DFT results

compound  space group  system  functional  average nearest-neighbor outward relaxation at the defect site [Å]  maximum host-atom displacement [Å]
Au4AlP10  R3m  neutral Al-on-Au antisite (4-fold site), 30-atom cell  DFT (r2SCAN)  0.046  0.121